We ran DFT (r2SCAN) on Mg5Ga3 (Cmmm) and found that its DOS at the Fermi level is 0.32 per eV per atom. We ran DFT (r2SCAN) on Sc5Se4 (#87) and found that its DOS at the Fermi level is 0.67 per eV per atom. We ran DFT (r2SCAN) on Zr5Rh2Al4 (Pbam) and found that its DOS at the Fermi level is 0.39 per eV per atom. We ran DFT (r2SCAN) on CdCu4Er (#216) and found that its DOS at the Fermi level is 0.44 per eV per atom. We ran DFT (r2SCAN) on AlRh5Mg2Si2 (#127) and found that its DOS at the Fermi level is 0.24 per eV per atom. We ran DFT (r2SCAN) on ZnPtRhTi (#119) and found that its DOS at the Fermi level is 0.32 per eV per atom. When ZnCuPdY (#160) is calculated with DFT (r2SCAN), the DOS at the Fermi level is 0.51 per eV per atom. We ran r2SCAN+U+rVV10 on Rb2NaNiBr6 (R-3m) and found that its DOS at the Fermi level is 0.53 per eV per atom.